First-principles data

Zn<sub>2</sub>Ni<sub>3</sub>O<sub>8</sub> (space group No. 186) was studied in r²SCAN with spin–orbit coupling, where its valence spin splitting equals 0.00 meV and its conduction spin splitting equals 0.00 meV. Within r²SCAN with spin–orbit coupling, RbTlGa2Br8 (space group R-3) is found to have a valence spin splitting of 0.00 meV, a valence spin splitting coefficient α of 0.00 eV Å, a conduction spin splitting of 0.00 meV and a conduction spin splitting coefficient α of 0.00 eV Å. Within r²SCAN with spin–orbit coupling, Ag<sub>2</sub>AuAsS<sub>4</sub> (space group No. 82) is found to have a valence spin splitting of 0.00 meV, a valence spin splitting coefficient α of 0.15 eV Å, a conduction spin splitting of 10 meV and a conduction spin splitting coefficient α of 0.86 eV Å. K5AgO2S (space group P4/mmm) was studied in r²SCAN with spin–orbit coupling, where its valence spin splitting equals 0.00 meV, its valence spin splitting coefficient α equals 0.00 eV Å, its conduction spin splitting equals 0.00 meV and its conduction spin splitting coefficient α equals 0.00 eV Å. Within r²SCAN with spin–orbit coupling, BaIn<sub>2</sub>As<sub>2</sub>O<sub>7</sub> (space group No. 155) is found to have a valence spin splitting of 2 meV and a conduction spin splitting of 0.00 meV. Within r²SCAN with spin–orbit coupling, C11H9ClN2O2 (space group P-1) is found to have a valence spin splitting of 0.00 meV, a valence spin splitting coefficient α of 0.00 eV Å, a conduction spin splitting of 0.00 meV and a conduction spin splitting coefficient α of 0.00 eV Å. Ba<sub>5</sub>Hf<sub>2</sub>N<sub>6</sub> (space group No. 2) was studied in r²SCAN with spin–orbit coupling, where its valence spin splitting equals 0.00 meV, its valence spin splitting coefficient α equals 0.00 eV Å, its conduction spin splitting equals 0.00 meV and its conduction spin splitting coefficient α equals 0.00 eV Å. Within r²SCAN with spin–orbit coupling, CsNaPdSb<sub>2</sub> (space group No. 63) is found to have a valence spin splitting of 0.00 meV, a valence spin splitting coefficient α of 0.00 eV Å, a conduction spin splitting of 0.00 meV and a conduction spin splitting coefficient α of 0.00 eV Å.